Relaxed structures from a DFT study of these cases:
- HfCl4 adsorbed on a full inhibitor layer of butanethiol (bound by BuSH + OH* → C4H9S* + H2O; 5.5 per nm²) on hydroxylated wurtzite ZnO(0001), with 5.6 bridging OH per nm²
- the reaction [C4H9S]* + HfCl4 → Cl* + [C4H9S]HfCl3* at a full inhibitor layer of butanethiol (bound by BuSH + OH* → C4H9S* + H2O; 5.5 per nm²) on hydroxylated wurtzite ZnO(0001), with 5.6 bridging OH per nm²
- the reaction HfCl4 → HfCl3* + Cl* at a full inhibitor layer of butanethiol (bound by BuSH + OH* → C4H9S* + H2O; 5.5 per nm²) on hydroxylated wurtzite ZnO(0001), with 5.6 bridging OH per nm²
- HfCl4 adsorbed on a full inhibitor layer of butanethiol (bound by BuSH + OH* → C4H9S* + H2O; 5.5 per nm²), less one molecule per cell, on hydroxylated wurtzite ZnO(0001), with 5.6 bridging OH per nm²
- the reaction O-H* + HfCl4 → O-HfCl3* + HCl at a full inhibitor layer of butanethiol (bound by BuSH + OH* → C4H9S* + H2O; 5.5 per nm²), less one molecule per cell, on hydroxylated wurtzite ZnO(0001), with 5.6 bridging OH per nm²
- the reaction HfCl4 → HfCl3* + Cl* at a full inhibitor layer of butanethiol (bound by BuSH + OH* → C4H9S* + H2O; 5.5 per nm²), less one molecule per cell, on hydroxylated wurtzite ZnO(0001), with 5.6 bridging OH per nm²
- the reaction [C4H9S]* + HfCl4 → Cl* + [C4H9S]HfCl3 at a full inhibitor layer of butanethiol (bound by BuSH + OH* → C4H9S* + H2O; 5.5 per nm²), less one molecule per cell, on hydroxylated wurtzite ZnO(0001), with 5.6 bridging OH per nm²

They can include metastable forms and reference structures, such as a clean host or a free molecule. Learned potentials proposed many of the starting structures, and made any amorphous part.

A slab (C28H72O65S7Zn64), relaxed in r2SCAN+rVV10 with the first 72 atoms held:
236
Lattice="12.9027 0 0 -6.4513 11.174 0 0 0 30" pbc="T T F"
H -0.041 1.796 6
H 6.411 1.796 6
H -1.653 4.59 6
H 4.798 4.59 6
H -3.266 7.383 6
H 3.185 7.383 6
H -4.879 10.177 6
H 1.572 10.177 6
O -0.044 1.796 6.964
O 3.194 1.811 6.997
O 6.407 1.796 6.964
O 9.645 1.811 6.997
O -1.657 4.589 6.964
O 1.581 4.605 6.997
O 4.794 4.589 6.964
O 8.033 4.605 6.997
O -3.27 7.383 6.964
O -0.032 7.398 6.997
O 3.182 7.383 6.964
O 6.42 7.398 6.997
O -4.883 10.176 6.964
O -1.644 10.192 6.997
O 1.569 10.176 6.964
O 4.807 10.192 6.997
Zn 4.696 0.817 7.592
Zn 11.148 0.817 7.592
Zn 1.662 0.919 7.625
Zn 8.113 0.919 7.625
Zn 3.084 3.61 7.592
Zn 9.535 3.61 7.592
Zn 0.049 3.712 7.625
Zn 6.5 3.712 7.625
Zn 1.471 6.404 7.592
Zn 7.922 6.404 7.592
Zn -1.564 6.506 7.625
Zn 4.887 6.506 7.625
Zn -0.142 9.197 7.592
Zn 6.309 9.197 7.592
Zn -3.177 9.299 7.625
Zn 3.275 9.299 7.625
O 1.54 0.836 9.559
O 7.991 0.836 9.559
O 4.808 0.884 9.586
O 11.26 0.884 9.586
O -0.073 3.629 9.559
O 6.379 3.629 9.559
O 3.196 3.677 9.586
O 9.647 3.677 9.586
O -1.686 6.423 9.559
O 4.766 6.423 9.559
O 1.583 6.471 9.586
O 8.034 6.471 9.586
O -3.298 9.216 9.559
O 3.153 9.216 9.559
O -0.03 9.264 9.586
O 6.421 9.264 9.586
Zn 3.163 1.796 10.166
Zn 9.615 1.796 10.166
Zn 1.551 4.59 10.166
Zn 8.002 4.59 10.166
Zn -0.062 7.383 10.166
Zn 6.389 7.383 10.166
Zn -1.675 10.177 10.166
Zn 4.776 10.177 10.166
Zn -0.034 1.787 10.272
Zn 6.417 1.787 10.272
Zn -1.647 4.58 10.272
Zn 4.804 4.58 10.272
Zn -3.26 7.374 10.272
Zn 3.191 7.374 10.272
Zn -4.873 10.168 10.272
Zn 1.578 10.168 10.272
O 3.129 1.812 12.141
O 1.535 4.521 12.149
O 8.013 4.594 12.148
O -0.016 7.4 12.14
O -1.679 10.132 12.12
O 4.791 10.139 12.123
O -0.039 1.78 12.231
O 6.385 1.759 12.205
O 9.609 1.811 12.171
O -1.665 4.577 12.224
O 4.79 4.633 12.204
O -3.278 7.316 12.201
O 3.172 7.362 12.21
O 6.389 7.385 12.158
O -4.837 10.244 12.209
O 1.562 10.209 12.277
Zn 4.71 0.83 12.744
Zn 11.228 0.83 12.756
Zn 3.186 3.652 12.835
Zn 6.401 3.656 12.755
Zn 1.552 6.378 12.773
Zn -1.611 6.46 12.809
Zn -3.276 9.196 12.78
Zn -0.101 9.236 12.812
Zn 3.212 9.221 12.797
Zn 6.448 9.265 12.753
Zn 8.017 0.937 12.884
Zn -0.064 3.639 12.896
Zn 9.601 3.673 12.856
Zn 7.976 6.441 12.85
Zn 4.798 6.479 12.892
Zn 1.586 0.91 12.979
O 4.627 0.738 14.656
O 11.181 0.696 14.69
O 6.412 3.572 14.669
O 1.573 6.265 14.714
O -1.476 6.526 14.74
O -3.268 9.031 14.695
O 6.573 9.334 14.686
O 3.317 3.721 14.778
O 7.936 6.46 14.834
O 3.167 9.211 14.775
O -0.111 9.311 14.838
O 7.985 0.949 14.944
O -0.175 3.627 14.872
O 9.564 3.688 14.851
O 4.753 6.546 14.87
O 1.55 0.958 14.974
Zn 1.565 10.213 15.048
Zn 6.183 1.749 15.368
Zn 4.916 4.648 15.418
Zn -3.224 7.246 15.445
Zn 0.102 7.416 15.444
Zn 4.873 10.07 15.424
Zn -4.745 10.201 15.439
Zn -0.18 1.746 15.535
Zn 9.71 1.822 15.492
Zn 1.577 4.461 15.461
Zn 7.917 4.577 15.496
Zn -1.707 4.684 15.495
Zn 3.068 7.342 15.501
Zn 6.408 7.507 15.494
Zn -1.82 10.158 15.456
Zn 3.254 1.93 15.723
O 4.952 1.887 16.897
H 2.312 9.902 17.111
S 11.148 1.525 17.348
S 6.442 4.564 17.333
S -2.885 5.778 17.286
S 1.554 7.595 17.336
S 5.217 8.606 17.265
S -3.337 9.933 17.331
S 1.731 3.233 17.421
H 5.169 2.633 17.474
H 3.509 4.796 17.938
C 1.872 9.302 17.921
H -0.151 10.086 17.863
H 7.781 0.862 18.033
H -1.387 7.511 18.094
H 3.662 0.857 18.344
H -1.135 3.652 18.275
H 6.536 10.353 18.297
H 7.451 6.48 18.368
H 1.951 0.485 18.517
C 2.915 4.093 18.528
C -1.751 6.566 18.501
C 0.706 10.039 18.548
C 2.957 0.068 18.605
H -0.89 5.906 18.632
H 2.685 9.199 18.642
C 6.185 9.373 18.626
C 11.185 2.809 18.651
C 6.642 5.803 18.657
H 5.716 6.378 18.712
H 10.157 3.145 18.803
H 7.058 8.74 18.803
C 7.586 0.279 18.943
H 3.603 3.338 18.923
H 1.393 5.42 19.243
H 5.611 1.083 19.261
H 0.363 9.489 19.431
H 8.545 0.227 19.474
H -3.298 7.493 19.648
H -0.069 1.987 19.736
C 2.213 4.826 19.658
H 3.622 6.435 19.675
H 4.516 10.206 19.678
C 6.557 1 19.798
C -2.469 6.794 19.817
C -1.103 2.294 19.937
H 7.906 4.602 19.907
C 5.332 9.501 19.876
H 6.889 2.01 20.046
C 6.951 5.136 19.985
C -3.253 10.727 20.011
H 4.864 8.534 20.1
H -2.246 10.302 20.084
H 6.188 4.377 20.195
H -2.912 5.852 20.158
H -3.953 9.914 20.236
H 11.261 1.403 20.279
H 1.769 4.099 20.348
C 3.162 5.757 20.405
H -0.63 4.265 20.648
H -1.121 8.295 20.557
H 6.377 0.462 20.734
H 3.783 1.449 20.841
H 2.058 1.153 20.88
H 3.978 5.175 20.85
H 7.745 6.912 20.903
C -1.542 7.342 20.894
H -6.292 10.928 20.856
C 3.033 0.674 21.033
C -1.12 3.361 21.027
H -0.693 6.661 21.021
H 1.692 7.215 21.023
C 7.005 6.138 21.133
C 6.134 9.969 21.084
H 10.744 3.642 21.24
H 6.039 6.65 21.21
H 6.946 9.258 21.274
C 2.453 6.574 21.475
H 3.149 7.215 22.02
H 0.612 2.65 22.121
H -3.103 8.214 22.121
H 1.955 5.928 22.203
C -2.254 7.533 22.226
H 4.449 10.803 22.166
C -0.435 2.904 22.308
C 5.271 10.102 22.331
H 8.31 4.961 22.399
C 3.146 0.186 22.47
C 7.347 5.476 22.46
H -2.639 6.581 22.601
H 4.832 9.14 22.605
H -2.338 10.885 22.647
H -0.92 2.015 22.716
H 6.594 4.732 22.731
H -4.08 10.621 22.692
H -1.587 7.947 22.985
H -0.457 3.681 23.075
H 3.039 1.006 23.183
H 5.849 10.461 23.185
H 7.409 6.204 23.271

A slab (C28Cl3H71HfO65S7Zn64), relaxed in r2SCAN+rVV10 with the first 72 atoms held:
239
Lattice="12.9027 0 0 -6.4513 11.174 0 0 0 35" pbc="T T F"
H -0.041 1.796 6
H 6.411 1.796 6
H -1.653 4.59 6
H 4.798 4.59 6
H -3.266 7.383 6
H 3.185 7.383 6
H -4.879 10.177 6
H 1.572 10.177 6
O -0.044 1.796 6.964
O 3.194 1.811 6.997
O 6.407 1.796 6.964
O 9.645 1.811 6.997
O -1.657 4.589 6.964
O 1.581 4.605 6.997
O 4.794 4.589 6.964
O 8.033 4.605 6.997
O -3.27 7.383 6.964
O -0.032 7.398 6.997
O 3.182 7.383 6.964
O 6.42 7.398 6.997
O -4.883 10.176 6.964
O -1.644 10.192 6.997
O 1.569 10.176 6.964
O 4.807 10.192 6.997
Zn 4.696 0.817 7.592
Zn 11.148 0.817 7.592
Zn 1.662 0.919 7.625
Zn 8.113 0.919 7.625
Zn 3.084 3.61 7.592
Zn 9.535 3.61 7.592
Zn 0.049 3.712 7.625
Zn 6.5 3.712 7.625
Zn 1.471 6.404 7.592
Zn 7.922 6.404 7.592
Zn -1.564 6.506 7.625
Zn 4.887 6.506 7.625
Zn -0.142 9.197 7.592
Zn 6.309 9.197 7.592
Zn -3.177 9.299 7.625
Zn 3.275 9.299 7.625
O 1.54 0.836 9.559
O 7.991 0.836 9.559
O 4.808 0.884 9.586
O 11.26 0.884 9.586
O -0.073 3.629 9.559
O 6.379 3.629 9.559
O 3.196 3.677 9.586
O 9.647 3.677 9.586
O -1.686 6.423 9.559
O 4.766 6.423 9.559
O 1.583 6.471 9.586
O 8.034 6.471 9.586
O -3.298 9.216 9.559
O 3.153 9.216 9.559
O -0.03 9.264 9.586
O 6.421 9.264 9.586
Zn 3.163 1.796 10.166
Zn 9.615 1.796 10.166
Zn 1.551 4.59 10.166
Zn 8.002 4.59 10.166
Zn -0.062 7.383 10.166
Zn 6.389 7.383 10.166
Zn -1.675 10.177 10.166
Zn 4.776 10.177 10.166
Zn -0.034 1.787 10.272
Zn 6.417 1.787 10.272
Zn -1.647 4.58 10.272
Zn 4.804 4.58 10.272
Zn -3.26 7.374 10.272
Zn 3.191 7.374 10.272
Zn -4.873 10.168 10.272
Zn 1.578 10.168 10.272
O 3.135 1.794 12.149
O 9.623 1.801 12.139
O 1.53 4.543 12.136
O -0.012 7.43 12.137
O 4.777 10.122 12.122
O -1.674 10.191 12.148
O -0.058 1.794 12.215
O 6.383 1.761 12.23
O -1.641 4.594 12.201
O 4.81 4.615 12.212
O 8.017 4.582 12.171
O -3.296 7.338 12.204
O 3.184 7.358 12.212
O 6.384 7.357 12.167
O -4.855 10.217 12.203
O 1.56 10.191 12.266
Zn 6.424 9.243 12.747
Zn 11.224 0.817 12.755
Zn 4.714 0.864 12.845
Zn 6.407 3.644 12.808
Zn 3.171 3.66 12.776
Zn 9.647 3.654 12.807
Zn 1.55 6.4 12.779
Zn -1.613 6.474 12.764
Zn -3.26 9.221 12.784
Zn 3.199 9.214 12.829
Zn -0.108 9.256 12.848
Zn 1.55 0.892 12.906
Zn 8.045 0.916 12.856
Zn -0.056 3.647 12.893
Zn 7.979 6.438 12.864
Zn 4.787 6.462 12.916
O 11.201 0.681 14.67
O 3.268 3.702 14.715
O 1.582 6.286 14.712
O -1.495 6.54 14.676
O -3.23 9.111 14.7
O 6.539 9.286 14.681
O 4.617 0.906 14.821
O 6.422 3.581 14.765
O 9.706 3.668 14.773
O 3.149 9.199 14.811
O 1.483 0.92 14.885
O 8.085 0.938 14.863
O -0.136 3.638 14.856
O 7.944 6.423 14.884
O 4.741 6.489 14.901
O -0.137 9.351 14.878
Zn 1.565 10.218 15.116
Zn 8.032 4.518 15.345
Zn 6.333 1.723 15.419
Zn 4.848 4.6 15.44
Zn 4.859 10.083 15.449
Zn -4.804 10.181 15.417
Zn 9.765 1.818 15.545
Zn 1.578 4.497 15.469
Zn -1.644 4.72 15.481
Zn -3.19 7.333 15.453
Zn 0.054 7.404 15.451
Zn 6.392 7.479 15.493
Zn -0.187 1.765 15.552
Zn 3.063 1.922 15.551
Zn 3.052 7.356 15.583
Zn -1.802 10.253 15.571
O 6.102 0.929 17.215
S -2.8 5.902 17.239
S 5.12 8.522 17.218
S 11.274 1.358 17.342
S 1.724 3.098 17.339
H 0.881 9.828 17.282
S -3.468 9.937 17.303
Cl 8.339 3.307 17.437
S 1.399 7.453 17.355
S 5.248 4.147 17.714
C 1.312 9.156 18.035
H 2.338 9.475 18.232
H 6.91 5.822 18.302
H -0.822 3.28 18.525
H 2.806 4.891 18.514
H 1.596 0.177 18.634
Hf 6.515 2.066 18.598
H 6.232 10.138 18.619
H 3.273 0.708 18.706
H 5.256 6.299 18.739
H -0.985 6.48 18.727
C -2.065 6.645 18.739
H -2.25 7.719 18.667
C -3.824 11.007 18.746
C 11.347 2.506 18.76
H 10.363 2.964 18.835
C 2.399 3.934 18.837
C 5.973 5.477 18.752
C 5.838 9.135 18.793
H 6.666 8.469 19.048
H -0.562 8.927 19.066
H 3.225 3.316 19.18
C 0.461 9.242 19.29
H 3.991 9.863 19.602
H 0.405 10.299 19.563
H 0.577 4.763 19.669
Cl 8.364 1.179 19.88
H 9.101 6.201 19.916
H 4.283 8.16 19.899
C 4.771 9.142 19.874
H -0.162 1.461 20.02
C 11.691 1.778 20.046
C 1.432 4.149 19.98
H -2.535 4.994 20.04
C -2.715 6.073 19.987
H -4.107 9.251 19.951
C -3.63 10.236 20.041
H 11.088 0.869 20.109
H 7.058 4.285 20.197
C 6.182 4.957 20.165
H -2.559 10.054 20.19
H 1.04 3.191 20.329
Cl 5.011 1.673 20.429
H 0.787 7.399 20.364
H 5.315 4.361 20.458
C 1.017 8.464 20.479
H 2.109 8.535 20.473
H 2.543 5.816 20.757
H 7.248 6.661 20.969
C 2.187 4.843 21.117
H -5.278 11.106 21.093
H -0.987 3.602 21.182
C 6.369 6.051 21.207
H -1.091 6.689 21.236
H 5.504 6.718 21.158
C -2.182 6.759 21.237
H -2.412 7.828 21.18
H 5.712 10.497 21.25
H 2.687 0.781 21.332
C -1.486 2.633 21.28
H 10.342 2.841 21.318
C 5.311 9.482 21.258
C -4.206 10.958 21.252
H 3.08 4.252 21.352
H 6.153 8.825 21.498
H -0.603 9.001 21.824
C 0.489 8.995 21.806
H 0.82 10.025 21.961
H 3.406 10.052 22.119
H 0.465 5.625 22.189
C 4.236 9.373 22.331
C 1.358 5.026 22.38
H 3.826 8.36 22.378
H 0.022 1.721 22.548
C -2.732 6.187 22.534
H -4.399 9.175 22.472
C -3.978 10.183 22.541
C -1.046 1.957 22.571
H -2.53 5.116 22.609
C 6.485 5.471 22.61
H 9.09 6.325 22.599
H 0.834 8.393 22.65
H 11.314 1.021 22.724
H 7.327 4.779 22.684
H -2.91 10.081 22.749
H 1.029 4.063 22.777
H 5.581 4.915 22.869
H 1.933 5.53 23.159
H 4.631 9.62 23.318
H -1.228 2.592 23.439
H 6.625 6.253 23.358
H -2.285 6.675 23.402
H -4.439 10.678 23.398

A slab (C28H72O65S7Zn64), relaxed in r2SCAN+rVV10 with the first 72 atoms held:
236
Lattice="12.9027 0 0 -6.4513 11.174 0 0 0 30" pbc="T T F"
H -0.041 1.796 6
H 6.411 1.796 6
H -1.653 4.59 6
H 4.798 4.59 6
H -3.266 7.383 6
H 3.185 7.383 6
H -4.879 10.177 6
H 1.572 10.177 6
O -0.044 1.796 6.964
O 3.194 1.811 6.997
O 6.407 1.796 6.964
O 9.645 1.811 6.997
O -1.657 4.589 6.964
O 1.581 4.605 6.997
O 4.794 4.589 6.964
O 8.033 4.605 6.997
O -3.27 7.383 6.964
O -0.032 7.398 6.997
O 3.182 7.383 6.964
O 6.42 7.398 6.997
O -4.883 10.176 6.964
O -1.644 10.192 6.997
O 1.569 10.176 6.964
O 4.807 10.192 6.997
Zn 4.696 0.817 7.592
Zn 11.148 0.817 7.592
Zn 1.662 0.919 7.625
Zn 8.113 0.919 7.625
Zn 3.084 3.61 7.592
Zn 9.535 3.61 7.592
Zn 0.049 3.712 7.625
Zn 6.5 3.712 7.625
Zn 1.471 6.404 7.592
Zn 7.922 6.404 7.592
Zn -1.564 6.506 7.625
Zn 4.887 6.506 7.625
Zn -0.142 9.197 7.592
Zn 6.309 9.197 7.592
Zn -3.177 9.299 7.625
Zn 3.275 9.299 7.625
O 1.54 0.836 9.559
O 7.991 0.836 9.559
O 4.808 0.884 9.586
O 11.26 0.884 9.586
O -0.073 3.629 9.559
O 6.379 3.629 9.559
O 3.196 3.677 9.586
O 9.647 3.677 9.586
O -1.686 6.423 9.559
O 4.766 6.423 9.559
O 1.583 6.471 9.586
O 8.034 6.471 9.586
O -3.298 9.216 9.559
O 3.153 9.216 9.559
O -0.03 9.264 9.586
O 6.421 9.264 9.586
Zn 3.163 1.796 10.166
Zn 9.615 1.796 10.166
Zn 1.551 4.59 10.166
Zn 8.002 4.59 10.166
Zn -0.062 7.383 10.166
Zn 6.389 7.383 10.166
Zn -1.675 10.177 10.166
Zn 4.776 10.177 10.166
Zn -0.034 1.787 10.272
Zn 6.417 1.787 10.272
Zn -1.647 4.58 10.272
Zn 4.804 4.58 10.272
Zn -3.26 7.374 10.272
Zn 3.191 7.374 10.272
Zn -4.873 10.168 10.272
Zn 1.578 10.168 10.272
O 9.652 1.832 12.139
O 1.523 4.523 12.139
O -0.031 7.404 12.131
O 4.77 10.113 12.142
O -1.676 10.177 12.148
O 6.382 1.735 12.206
O -0.052 1.796 12.223
O 3.146 1.797 12.157
O -1.669 4.587 12.223
O 4.815 4.629 12.203
O 8.005 4.595 12.158
O -3.292 7.337 12.211
O 3.176 7.386 12.223
O 6.388 7.384 12.166
O -4.843 10.214 12.211
O 1.568 10.176 12.226
Zn 11.226 0.81 12.748
Zn 1.548 6.395 12.733
Zn 4.723 0.846 12.847
Zn 8.065 0.89 12.784
Zn 6.412 3.622 12.761
Zn 3.186 3.669 12.764
Zn -1.623 6.47 12.799
Zn -3.25 9.212 12.821
Zn -0.083 9.25 12.821
Zn 6.433 9.258 12.784
Zn 1.558 0.89 12.897
Zn -0.077 3.65 12.9
Zn 9.6 3.674 12.854
Zn 7.971 6.443 12.865
Zn 4.793 6.481 12.887
Zn 3.169 9.243 12.894
O 11.237 0.67 14.68
O 8.18 0.96 14.727
O 6.408 3.48 14.682
O 3.31 3.744 14.706
O 1.571 6.251 14.666
O -1.509 6.521 14.731
O -3.21 9.093 14.745
O 6.585 9.33 14.73
O 4.643 0.887 14.828
O 9.568 3.717 14.849
O -0.091 9.269 14.798
O 1.501 0.938 14.889
O -0.177 3.643 14.887
O 7.914 6.45 14.865
O 4.741 6.513 14.873
O 3.085 9.251 14.884
Zn 6.413 1.655 15.346
Zn 9.771 1.831 15.431
Zn 1.579 4.465 15.423
Zn 4.915 4.608 15.407
Zn -3.231 7.285 15.437
Zn 0.095 7.396 15.4
Zn 4.848 10.049 15.446
Zn -4.699 10.217 15.421
Zn 1.48 10.3 15.379
Zn -0.193 1.748 15.512
Zn 3.118 1.934 15.494
Zn 7.897 4.557 15.501
Zn -1.727 4.707 15.5
Zn 3.05 7.345 15.472
Zn 6.368 7.502 15.503
Zn -1.648 10.213 15.616
O 6.592 0.121 16.678
S 11.163 1.543 17.334
S 1.914 3.067 17.314
S 6.366 4.307 17.3
S -2.928 5.826 17.302
S 1.532 7.295 17.307
S 5.201 8.591 17.32
S -3.211 10.048 17.36
H 6.776 0.314 17.603
H 2.258 9.557 17.751
H 3.461 4.807 17.998
H 4.017 1.049 18.061
H -1.369 7.503 18.098
H 6.665 10.367 18.079
H -0.939 3.609 18.264
C 1.587 8.855 18.26
H 0.579 9.275 18.25
H 7.166 6.306 18.364
H 7.347 8.774 18.403
C 6.431 9.365 18.448
C 2.995 3.958 18.503
C -1.788 6.589 18.526
C 3.517 0.218 18.568
C -1.632 2.842 18.618
H 10.282 3.296 18.713
C 6.473 5.517 18.667
H -0.964 5.892 18.692
H 3.795 3.273 18.799
H 5.485 5.967 18.792
H 2.54 0.575 18.898
H -1.163 10.464 19.317
H 1.432 5.126 19.388
H -3.291 7.639 19.633
C 2.213 4.429 19.714
H 3.083 8.228 19.654
C 2.071 8.644 19.682
C -2.081 10.9 19.726
H -0.137 1.876 19.809
H 7.955 4.454 19.792
C -2.507 6.896 19.826
C -1.15 2.277 19.942
C 5.921 9.438 19.874
H 5.033 10.08 19.913
C 6.95 4.863 19.951
H 2.725 10.67 19.971
H 11.119 1.433 20.239
H 5.212 1.652 20.199
H 1.705 3.575 20.176
H 6.302 4.012 20.192
H -3.009 5.991 20.189
H 1.432 7.904 20.177
H 5.605 8.44 20.201
H -2.606 10.086 20.238
H 3.555 6.005 20.282
H -1.024 8.295 20.517
C 2.07 9.947 20.473
H 1.063 10.384 20.454
H -5.615 10.978 20.498
C 4.722 0.825 20.729
H -0.547 4.19 20.72
C 3.116 5.11 20.737
H -5.01 9.349 20.719
H 2.77 1.782 20.836
C 6.995 9.971 20.817
H 7.582 6.708 20.863
C -1.551 7.412 20.896
C -1.149 3.333 21.042
H 3.954 4.444 20.978
C 6.965 5.84 21.123
H -0.782 6.654 21.083
H 10.733 3.711 21.179
H 5.951 6.222 21.285
H 5.462 0.433 21.435
C 3.516 1.344 21.502
H 1.533 6.147 21.796
C 2.515 9.747 21.915
H 3.03 0.531 22.05
C 2.375 5.484 22.012
H -3.028 8.518 22.039
H 3.511 9.299 21.955
H 3.801 2.111 22.225
H 0.403 2.411 22.245
C -2.264 7.751 22.198
H 8.504 4.829 22.267
C 6.541 10 22.269
C -0.615 2.795 22.363
C 7.484 5.2 22.403
H 1.831 9.077 22.442
H 5.657 10.631 22.387
H 1.975 4.595 22.505
H 2.55 10.69 22.463
H -2.766 6.871 22.608
H 6.281 8.996 22.616
H 11.669 1.972 22.727
H 6.862 4.35 22.693
H 3.027 5.998 22.722
H -5.585 10.392 22.929
H -1.57 8.124 22.954
H -0.595 3.566 23.135
H 7.494 5.908 23.234
